Calculated properties

| Formula | Symmetry | experiment | Theory | Remark | Heat of formation [eV per atom] |
|---|---|---|---|---|---|
| Rb2Na2SeTe | P4mm, #99 | - | PET-MAD-S 1.6 (machine-learned potential) | - | -1.27 |
| WMoAl2 | Pm, #6 | - | rSCAN | doubtful: it includes the strain energy of another functional's geometry | -0.11 |
| Ca3Sn2PbTe6 | C2/m, #12 | - | SCAN | doubtful: it includes the strain energy of another functional's geometry | -1.05 |
| La3In2 | I4/mmm, #139 | - | AM05 | - | -0.39 |
| Sn3HfO8 | Immm, #71 | - | r²SCAN | - | -2.33 |
| W3VN4 | P3m1 | - | HSE06 | doubtful: it includes the strain energy of another functional's geometry | -0.21 |
| Cu2Ge4SbAs5 | Cm | - | r²SCAN | - | -0.02 |
| BeS | P4_2/mnm, #136 | BeS (F-43m): formation enthalpy -56.1 kcal/mol (298 K) | HSE06 | - | -1.14 |